Compound & Symmetry & Functional & Formation energy [eV/atom] \\
\hline
Cd$_{2}$ZnSe$_{3}$ & Cc & HSE06 & -0.79 \\